Task: estimate the RPBE//r2SCAN+rVV10 result for the etch reaction AlF3(s) + 2 pyridine(g) → AlF3(py)2(g) (py = pyridine) of bulk solid phase of AlF$_{3}$ (R-3c) (remark: only r2SCAN+rVV10 has a lab check's verdict).
Answer: overall reaction energy per removed atom -0.12 eV

Q: What does rev-vdW-DF2//r2SCAN+rVV10 give for the reaction In* + 3 F* + 2 pyridine(g) → In vacancy + InF3(py)2(g) (py = pyridine) at a top In atom (originally bonded to 3 O and 3 F) on In$_{2}$O$_{3}$(111) (bixbyite, Ia-3, fluorinated surface, 3.4 F/nm²) (1.78 nm² cell) (remark: not checked against measurements)?
A: The overall reaction energy per removed atom is 2.99 eV.

Q: What does rev-vdW-DF2//r2SCAN+rVV10 give for the reaction Zr* + 4 F* + 4 Zn(C2H5)2(g) → Zr vacancy + Zr(C2H5)4(g) + 4 ZnF(C2H5)(g) at a top Zr atom (originally bonded to already come out onto the surface, 6.4 Å from its site, and has 6 F) on fluorinated monoclinic ZrO2(-111), with 18.0 F per nm² (in a rebuilt form of the surface, 1.33 nm² cell) (remark: r2SCAN+rVV10 missed its lab check on which materials etch; the surface has many rebuilt forms, and lower ones may exist; the surface is metastable, as it has a lower form)?
A: The overall reaction energy per removed atom is 7.03 eV.

Task: estimate the rev-vdW-DF2//r2SCAN+rVV10 result for the reaction Sn* + 4 F* + 2 CH4(g) → Sn vacancy + SnF2(CH3)2(g) + 2 HF(g) at a top Sn atom (originally bonded to 6 F) on (001)-oriented SnF$_{4}$ surface (1.65 nm² cell) (remark: r2SCAN+rVV10 missed its lab check on which materials etch).
Answer: overall reaction energy per removed atom 4.18 eV

Q: What does rev-vdW-DF2//r2SCAN+rVV10 give for the etch reaction TiO2(s) + 4 CH3COOH(g) → Ti(CH3COO)4(g) + 2 H2O(g) of bulk solid phase of TiO$_{2}$ (P42/mnm) (remark: only r2SCAN+rVV10 has a lab check's verdict)?
A: The overall reaction energy per removed atom is 0.37 eV.

Task: estimate the RPBE//r2SCAN+rVV10 result for the reaction Zn* + 2 F* + Hdmae(g) → Zn vacancy + ZnF(dmae)(g) + HF(g) (dmae = 2-dimethylaminoethoxide) at a top Zn atom (originally bonded to 4 F and 1 O) on surface-fluorinated wurtzite ZnO(10$\bar{1}$0), θ(F) = 11.9 nm⁻² (1.34 nm² cell) (remark: r2SCAN+rVV10 missed its lab check on which materials etch; the surface is metastable, as it has a lower form).
Answer: overall reaction energy per removed atom 1.37 eV

Task: estimate the ωB97M-V//r2SCAN+rVV10 result for the etch reaction GaF3(s) + HI(g) → GaF2I(g) + HF(g) of bulk solid phase of GaF$_{3}$ (R-3c) (remark: only r2SCAN+rVV10 has a lab check's verdict).
Answer: overall reaction energy per removed atom 2.11 eV

Task: estimate the HSE06-D3(BJ)//r2SCAN+rVV10 result for the reaction Y* + 3 F* + 3 SiCl4(g) → Y vacancy + YCl3(g) + 3 SiFCl3(g) at a top Y atom (originally bonded to 8 F) on YF3(010) (1.66 nm² cell) (remark: r2SCAN+rVV10 missed its lab check on which materials etch).
Answer: overall reaction energy per removed atom 4.61 eV